Computed values

compound; symmetry; theory; remark; energy of mixing from MoS3 and WS3 in the Imma structure [meV/atom]
MoWS6; C2/m; SCAN+rVV10; doubtful: the cell and its end members may not have kept one structure; -1.422